We ran ωB97X-D3(BJ) on gaseous CF2BrCF2Br (name: 1,2-dibromotetrafluoroethane) and found that its C-Br bond length is 1.924 Å, its C-F bond length is 1.336 Å and its C-C distance is 1.554 Å.

We ran r2SCAN+rVV10//rev-vdW-DF2 on the reaction Mo((CH3)3CN)2(N(CH3)2)2(g) + 6 O2(g) → Mo(s) + 12 CO(g) + 15 H2(g) + 2 N2(g) (remark: this method missed its lab check, putting depositions too far uphill) and found that its electronic reaction energy is -0.98 eV, its reaction free energy with each gas at 1 bar (200 °C) is -18.96 eV, its reaction free energy with each gas at 1 bar (300 °C) is -21.96 eV and its reaction free energy with each gas at 1 bar (400 °C) is -24.98 eV.

When the recoil ejection of O from the surface of α-cristobalite SiO2(101) surface with 4.9 Cl atoms per nm² (O knocked outward at 0° to the surface normal, starting 1.87 Å below the highest atom, 2 O-Si bonds to the substrate, 1.63 nm² supercell at 0 K) is calculated with DFT-r2SCAN, the mean length of its O-Si bonds to the surface (before the kick) is 1.61 Å, the Bader charge of the kicked O (before the kick) is -1.61 e and the mean Bader charge of the Si bonded to it (before the kick) is 3.21 e.

We ran rev-vdW-DF2 on the band of the Si-H stretch of SiH bonded to three Si (2 modes per cell) at the reacting site before the step Si-H* + MoO2Cl2 → Si-MoO2Cl* + HCl on 2×1-reconstructed (100) face of silicon with one hydrogen atom chemisorbed on every dimer atom (lateral cell size 1.2 nm²) (remark: not checked against measurements) and found that its infrared intensity (per cell, field normal to the surface) is 34 km/mol.

We ran PBE0-D3(BJ)//ωB97X-D3(BJ) on Rh(CH2CHCH2)3 + AlH3 → RhH(CH2CHCH2)2 + AlH2(CH2CHCH2) (gas-phase ligand exchange) (remark: not checked against measurements; one step's saddle wasn't found in DFT) and found that its transition-state enthalpy at 298 K (relative to the separated reactants, singlet path, step 1 of 2) is -19.9 kJ/mol.

When one Ne atom on freestanding N-doped porous graphene (one C₆ ring removed, N substituting for the 6 rim atoms) is calculated with transition-state theory on HSE06-D3(BJ) on r2SCAN+rVV10 geometries (remark: not checked against measurements; rough, by a factor of ten or more; no tunnelling), the log10 of the rate of crossing the barrier through the sheet in s⁻¹ (per opening, from the gas at 1 bar, 25 °C) is 4.6 and the log10 of the rate of crossing the barrier through the sheet in s⁻¹ (per opening, from the gas at 1 bar, 400 °C) is 5.8.

When the aqueous-phase complex formation equilibrium [Y(H2O)8]³⁺ + H3SiO4⁻ ⇄ [Y(H3SiO4)(H2O)7]²⁺ + H2O (ligand, in any protonation state: silicate) is calculated with PBE0-D3(BJ)/SMD//B3LYP-D4 with 12 explicit outer waters (remark: the same calculation in ωB97M-V/SMD missed its lab check; the method's mean absolute error on like measurements is 2.2 log units), the log10 of the binding constant at 25 °C is 4.1.

When Nb(CH3)3Cl2 + BH3 → NbH(CH3)3Cl + BH2Cl (gas-phase ligand exchange) is calculated with PW6B95-D3(BJ)//ωB97X-D3(BJ) (remark: not checked against measurements), the reaction enthalpy at 298 K is 66.7 kJ/mol.

When gaseous RhF2(NH2) (name: amidodifluororhodium) is calculated with ωB97M-V//ωB97X-D3(BJ) (remark: a ground state's spin is unsure), the Rh 4d share of the orbital emptied by vertical ionization is 74 %, the F 2p share of the orbital emptied by vertical ionization is 16 %, the Rh 5s share of the orbital emptied by vertical ionization is 5 % and the root-mean-square radius of the orbital emptied by vertical ionization is 1.2 Å.

When substitutional La on the Al site in alpha-Al2O3 (R-3c, #167) (charge +1, spin 1/2, about C1 symmetry, nucleus: O with 4 Al at 1.88 to 2.22 Å and 1 O at 2.08 Å, with the most spin) is calculated with r2SCAN on HSE06 geometries, the quadrupole coupling eQVzz/h of ¹⁷O is -6.59 MHz and the net spin on the atom (in its Voronoi cell) is 0.435 electrons.

When aqueous Hf–N bond cleavage by HF and H3O⁺ in the Hf(OH)3-NH2 cluster model of an oxidized hafnium nitride surface (3 additional explicit water molecules, 1 M preassociated etchant, incoming ligand binds to the metal first) is calculated with ωB97M-V/C-PCM//B3LYP-D4 (remark: this method missed its lab check; the metal has fewer neighbors than in many solids, so may react far more easily than its film; the metal may hold too few waters; ωB97M-V's barriers on metals are below measured ones), the Gibbs energy barrier at 25 °C (largest rise from the reactants or any minimum reached first) is 77.2 kJ/mol and the log10 of the Eyring rate per bond in s⁻¹ (25 °C, 1 mol/L of preassociated etchant) is -0.7.

When the decomposition of surface-bound CH3CH2OH to surface-bound CH2CH2OH and hydrogen adatom on W(110) is calculated with rev-vdW-DF2, the C-H distance in the transition state (breaking bond) is 1.47 Å, the magnitude of the transition state's imaginary frequency (rigid slab) is 1069 cm-1, the net Bader charge on the adsorbate in the transition state is -0.35 e and the zero-point correction to the forward barrier is -0.15 eV.

When the reaction MoF5* + SiCl3* → MoF4* + SiCl3F* on Si-terminated Mo3Si(110) is calculated with harmonic transition-state theory on rev-vdW-DF2 (remark: this method missed its lab check on barriers; further bonds break past the saddle), the log10 of the forward rate constant in s⁻¹ (200 °C, per site at unit coverages) is 3.7, the log10 of the forward rate constant in s⁻¹ (300 °C, per site at unit coverages) is 5.4 and the log10 of the forward rate constant in s⁻¹ (400 °C, per site at unit coverages) is 6.5.

When a Si dangling bond (backed by two Ge and one Si) with added S near the interface of HfO2/SiO2 on Si0.75Ge0.25(001) strained to Si (0.6 Å into the Si0.75Ge0.25 from interface 4, the lower (001) face of Si0.75Ge0.25 against SiO2) is calculated with DFT-HSE06 (remark: one site in one model; this method missed its lab check), the isotropic S-33 hyperfine coupling of the atom with the most spin (charge state 0) is 6.6 MHz.

We ran transition-state theory with Eckart tunneling on PW6B95-D3(BJ)//ωB97X-D3(BJ) on the gas-phase reaction Si(CH3)3(OCH3) + cyclo[CH2SiH2CH2SiH2] → Si(CH3)3(CH2SiH2CH2SiH2OCH3) (second reactant: a molecular model of a carbosilane ring of two Si; surface modeled: a low-k organosilicate) (remark: not checked against measurements) and found that its log10 of the rate constant in cm³ molecule⁻¹ s⁻¹ (100 °C, high-pressure limit) is -38.6, its log10 of the rate constant in cm³ molecule⁻¹ s⁻¹ (200 °C, high-pressure limit) is -33.9, its log10 of the rate constant in cm³ molecule⁻¹ s⁻¹ (300 °C, high-pressure limit) is -30.8 and its log10 of the rate constant in cm³ molecule⁻¹ s⁻¹ (400 °C, high-pressure limit) is -28.6.

We ran RPBE//rev-vdW-DF2 on the reaction Sc(Me-amd)3* → Sc(Me-amd)2* + Me-amd* on Al/Sc-terminated Al3Sc(111) (Me-amd: N,N'-dimethylacetamidinate) (remark: the reactant is unbound in this method, so this means little) and found that its activation barrier from the adsorbed reactant is 0.14 eV.

When the gas-phase dissociative ionization e⁻ + Ru(allyl)Br(CO) → Ru(allyl)(CO) + Br⁺ + 2 e⁻ is calculated with ωB97M-V//ωB97X-D3(BJ) (remark: not checked against measurements), the thermochemical threshold energy at 0 K is 15.00 eV.

When gaseous OsO3 (name: osmium trioxide) is calculated with PBE0-D3(BJ)//ωB97X-D3(BJ) (remark: not checked against measurements), the adiabatic ionization energy is 11.13 eV, the vertical electron affinity is 2.23 eV, the adiabatic electron affinity is 2.47 eV and the anion vertical detachment energy is 2.83 eV.

We ran LAK on r2SCAN geometries on InGaZnO4 (R3m) with Zr on 6.25% of the In sites (7.7×10²⁰ cm⁻³) (crystal with Ga and Zn in separate layers, periodic array of neutral dopants, at the undoped r2SCAN lattice, no spin-orbit coupling) (remark: not checked against measurements) and found that its Fermi level above the conduction band edge (undoped host with as many electrons in rigid bands) is 0.971 eV and its density of states at the Fermi level (undoped host with as many electrons in rigid bands) is 1.5e+21 per eV per cm³.

When the decomposition of surface-bound Ru(CH2CHCHCH2) to surface-bound Ru(CH2CHCHCH) and H on Ru(0001) with 11.8 coadsorbed O atoms per nm² (simulation cell of 1.02 nm² in the surface plane) is calculated with RPBE//rev-vdW-DF2 (remark: this method puts whole depositions too far uphill), the reaction energy (each species adsorbed separately) is 0.84 eV.

We ran DFT-r2SCAN on a Lu self-interstitial in cubic LuAl2 (Fd-3m, #227) (with one aluminum atom dislodged from its original site) and found that its relaxation volume (192-site supercell) is 42.0 Å³ and its distance from the defect atom to the nearest Al atom is 2.85 Å.

We ran scalar-relativistic LDA on the lithium–lutetium neutral-atom pair in isolation (pair energy minus the sum of the isolated-atom energies, lowest state found) (remark: not checked against measurements) and found that its interaction energy (0.9 Å apart) is 47.78 eV, its interaction energy (1 Å apart) is 30.95 eV, its interaction energy (1.1 Å apart) is 20.14 eV, its interaction energy (1.2 Å apart) is 13.20 eV, its interaction energy (1.3 Å apart) is 8.742 eV and its interaction energy (1.4 Å apart) is 5.870 eV.

We ran RPBE on 3-atom Mn cluster on the Cu(111) surface (most stable cluster geometry obtained, surface reaction not included) (remark: the same calculation in r2SCAN+rVV10 missed its lab check) and found that its binding energy per atom against isolated adatoms (positive if bound) is 0.18 eV, its energy to detach one atom as an isolated adatom is 0.50 eV and its binding energy per atom against free atoms (positive if bound) is 2.22 eV.

When a Ga atom (bonded to 4 O; 2.93 Å from the defect) at interstitial H (charge -1; as a hydroxyl; nearest metals Zn at 2.5 Å, In at 2.7 Å, Ga at 2.7 Å, Ga at 2.9 Å and Ga at 3.0 Å) in amorphous phase of In-Ga-Zn-O with 2:1:2 cation stoichiometry is calculated with DFT-r2SCAN (remark: such values missed their lab check; a learned potential made the glass; it may ionize in a larger cell; metals trap two of the electrons, and in HSE06 such forms are almost never as stable as charge +1; includes a lasting rearrangement of the glass), the quadrupole coupling C_Q of ⁷¹Ga is 26.8 MHz and the field-gradient asymmetry η is 0.37.